First-principles data

compound & space group & functional & theoretical band gap [eV] \\
\hline
Sc2Zr2GeS8 & C2/m & DFT-r2SCAN & 1.1 \\